First-principles data

formula; space group; case; method; result
Ta2Mo; I4/mmm; (110) surface, film 11.3 angstroms in thickness; r2SCAN+SOC; calculated E_gap 0.00 eV
corundum-type titanium(III) oxide; R-3c; palladium dopant on a titanium site (PdTi), 1/16 substitution; r2SCAN+D3(BJ); ΔE_sub 4.97 eV
SnGe2Si5; Amm2; lead dopant on a tin site (PbSn), 1/4 substitution; WC; calculated energy separation between the highest filled and lowest empty states 0.000 eV
Ti2MoPd; Fm-3m; neutral Pd-on-Ti antisite, 32-atom cell; hybrid DFT (HSE06); electronic density of states near the Fermi level (within about 0.4 eV) 0.474 states/eV per atom
FeSb4; C2; platinum dopant on an iron site (PtFe), 1/6 substitution; r2SCAN+rVV10; ΔE_sub -1.02 eV
NiNbO4; I41md; -; DFT-PBEsol; compression modulus 196 GPa
HfTiS4; C2/m; -; SCAN+rVV10; hole conductivity effective mass (directional harmonic mean) 0.300 m0
Sr2OTe; Cmcm; -; DFT (r2SCAN); "a 4.276 Å; cell length b 14.78 Å; lattice parameter c 7.221 Å"
HfOsP; P31m; neutral osmium vacancy (VOs), 27-atom host supercell; MS-B86bl; electronic density of states near the Fermi level (within about 0.4 eV) 0.406 states/eV per atom
Ba2Ag2Cu2SeS3; Cm; -; r2SCAN+SOC; hole conductivity effective mass (directional harmonic mean) 0.677 m0
Ga3AlSiO8; Cm; sulfur dopant on an oxygen site (SO) (site 2 of 8), 1/16 substitution; DFT-PBEsol; ΔE_sub 4.34 eV
Sc3Pd2; R-3; neutral scandium vacancy (VSc) (5-fold site), 30-atom host supercell; DFT (r2SCAN); electronic density of states near the Fermi level (within about 0.4 eV) 0.975 states/eV per atom
MoIr3; P63/mmc; strontium dopant on a molybdenum site (SrMo), 1/6 substitution; DFT (r2SCAN); ΔE_sub 3.06 eV
Sn2Mo2S5Se3; Cm; sheet, 1 layer; PET-MAD-S 1.6+D3(BJ) (machine-learned potential); formation energy -0.45 eV atom⁻¹
CrRu2Pt3; Amm2; -; revTPSS; electronic density of states near the Fermi level (within about 0.4 eV) 1.092 states/eV per atom
VPd; P4/mmm; (110) surface, film 9.4 angstroms in thickness; MEAM (force field); surface energy per unit area 2.40 J/m²